* Cr2OTeBr2 [Pmm2]: rev-vdW-DF2 net spin moment 1.1 μB per atom
* FeWN2 [P-6m2]: DFT-LDA net spin moment 0.0 μB per atom